First-principles data

MgCd2Se2S (space group Cmc2_1), Mg vacancy defect (VMg) by r²SCAN+rVV10 with HSE06 band edges -> transition level (2+/0) above Ev 0.71 eV, transition level (2+/0) below Ec 1.75 eV, double acceptor level (-/2-) above Ev 1.36 eV, double acceptor level (-/2-) below Ec 1.11 eV
AgIn3P2Se2(114) surface (space group P-4m2), AgIn3P2Se2-terminated, with AgIn3P2Se2 beneath, from the bulk band edges by r²SCAN+rVV10 -> ionization potential 5.30 eV